- CaLaZn(PO4)F4 (C2): r²SCAN formation energy from the elements -3.3 eV per atom
- CsBa2Ta2O6(BO3) (Pmc21, No. 26): r²SCAN formation energy from the elements -3.0 eV per atom